MgAlAsTe in Pca21 by r2SCAN+rVV10 -> bulk modulus B 54 GPa
Ga1 La1 Te2 in R3̄m, rhombohedral by r²SCAN -> bulk modulus B 30 GPa
Cs1 Nb3 Sn5 in P6/mmm, hexagonal by r²SCAN -> bulk modulus B 28 GPa
cubic VFeSb by r2SCAN+rVV10 -> bulk modulus B 72 GPa
S6 Sc2 Ta1 in C2/m, monoclinic by r2SCAN+D4 -> bulk modulus B 66 GPa
H4 Pd1 Rb2 in P4₂/mnm, tetragonal by r²SCAN -> bulk modulus B 14 GPa
Ba3 Ni1 O5 in I4/mcm, tetragonal by r²SCAN -> bulk modulus B 78 GPa
Cu1 K2 Se4 V1 in Fddd, orthorhombic by r²SCAN -> bulk modulus B 20 GPa